Computed values

Co$_5$Fe$_{11}$ [Pm$\bar{3}$m, cubic] (double counting: fixed, bands: r2scan, kelvin: 600) was studied in r2SCAN+DMFT at 600 K with a fixed double counting, paramagnetic, where its paramagnet's gap by DMFT equals 0.0 eV, its paramagnet's largest lasting local moment along one axis by DMFT equals 2.16 μB and its largest instantaneous local moment along one axis by DMFT equals 2.52 μB.
MnGe$_2$ [I4/mcm, tetragonal] (double counting: fixed, bands: pbesol, kelvin: 600) was studied in PBEsol+DMFT at 600 K with a fixed double counting, paramagnetic, where its paramagnet's gap by DMFT equals 0.0 eV, its mass enhancement by DMFT equals 3.40, its electronic heat capacity coefficient γ by DMFT, per formula unit equals 37.2 mJ/(mol K²), its paramagnet's largest lasting local moment along one axis by DMFT equals 1.60 μB and its largest instantaneous local moment along one axis by DMFT equals 2.46 μB.
Within PBEsol+DMFT at 600 K with a fixed double counting, paramagnetic, CaLaNi10 [P6/mmm] (double counting: fixed, kelvin: 600) is found to have a paramagnet's gap by DMFT of 0.0 eV, a mass enhancement by DMFT of 1.80, an electronic heat capacity coefficient γ by DMFT, per formula unit of 80.4 mJ/(mol K²), a paramagnet's largest lasting local moment along one axis by DMFT of 0.30 μB and a largest instantaneous local moment along one axis by DMFT of 1.02 μB.
Within PBEsol+DMFT at 600 K with a fixed double counting, paramagnetic, Fe$_2$YSiC [Cmcm, orthorhombic] (double counting: fixed, bands: pbesol, kelvin: 600) is found to have a paramagnet's gap by DMFT of 0.0 eV, a mass enhancement by DMFT of 1.90, an electronic heat capacity coefficient γ by DMFT, per formula unit of 36.2 mJ/(mol K²), a paramagnet's largest lasting local moment along one axis by DMFT of 0.67 μB and a largest instantaneous local moment along one axis by DMFT of 1.84 μB. In the lab, Fe2YSiC (Cmcm) shows a band gap of 0 eV (a metal, no gap).
Al$_2$Co$_{13}$Y$_3$ [Cmmm, orthorhombic] (u: 6.9, double counting: fixed, bands: r2scan, kelvin: 600) was studied in r2SCAN+DMFT at 600 K with U = 6.9 eV and a fixed double counting, paramagnetic, where its paramagnet's gap by DMFT equals 0.0 eV, its paramagnet's largest lasting local moment along one axis by DMFT equals 0.75 μB and its largest instantaneous local moment along one axis by DMFT equals 1.55 μB.
Ti$_3$C$_2$ MXene [P6$_3$/mmc, hexagonal] was studied in r2SCAN+DMFT at 600 K with a fixed double counting, paramagnetic, where its paramagnet's gap by DMFT equals 0.0 eV, its mass enhancement by DMFT equals 1.12, its electronic heat capacity coefficient γ by DMFT, per formula unit equals 3.5 mJ/(mol K²), its largest instantaneous local moment along one axis by DMFT equals 1.53 μB and its paramagnet's largest lasting local moment along one axis by DMFT equals 0.07 μB.
Mn$_2$HfB$_4$ [Immm, orthorhombic] (double counting: fixed, bands: r2scan, kelvin: 600) was studied in r2SCAN+DMFT at 600 K with a fixed double counting, paramagnetic, where its paramagnet's gap by DMFT equals 0.0 eV, its lasting local moment by DMFT equals 1.52 μB and its instantaneous local moment by DMFT equals 2.37 μB.
Co2TiSi [Fm-3m] (double counting: fixed, bands: pbesol, kelvin: 600) was studied in PBEsol+DMFT at 600 K with a fixed double counting, paramagnetic, where its paramagnet's gap by DMFT equals 0.0 eV, its mass enhancement by DMFT equals 1.85, its electronic heat capacity coefficient γ by DMFT, per formula unit equals 21.9 mJ/(mol K²), its paramagnet's largest lasting local moment along one axis by DMFT equals 0.46 μB and its largest instantaneous local moment along one axis by DMFT equals 1.57 μB.